Simulation summary

formula; symmetry; theory; result
BiBa3O; Pm-3m, #221; r²SCAN; "unscreened plasma frequency 3.4 eV; RMS Fermi speed 0.50 ×10⁶ m/s; sum of the spin-up and spin-down DOS at the Fermi energy 0.57 per eV per atom; electron-phonon coupling parameter λ_ep 0.40; transport EPC parameter 0.42; phonon energy at which the cumulative transport electron-phonon coupling reaches half its total 8.5 meV"
IrRuMg4Ge2; P-6m2, #187; r²SCAN; "unscreened plasma frequency 5.1 eV; RMS Fermi speed 0.56 ×10⁶ m/s; sum of the spin-up and spin-down DOS at the Fermi energy 0.55 per eV per atom; electron-phonon coupling parameter λ_ep 0.58; transport EPC parameter 0.73; phonon energy at which the cumulative transport electron-phonon coupling reaches half its total 10 meV"
CuLa2Sb4; P-4m2, #115; PBEsol + SOC; "unscreened plasma frequency 4.3 eV; RMS Fermi speed 0.68 ×10⁶ m/s; electron–phonon coupling-weighted log-average phonon energy ħω_log 11 meV; coupling-weighted RMS phonon energy 13 meV; λ⟨(ħω)²⟩ 55 meV²; phonon energy at 50% of the integrated e-ph coupling strength λ 12 meV"
Rh3Y2La2; I213, #199; r²SCAN; "unscreened plasma frequency 2.4 eV; RMS Fermi speed 0.31 ×10⁶ m/s; sum of the spin-up and spin-down DOS at the Fermi energy 0.57 per eV per atom; electron-phonon coupling parameter λ_ep 0.63; transport EPC parameter 0.62; phonon energy at which the cumulative transport electron-phonon coupling reaches half its total 6.2 meV"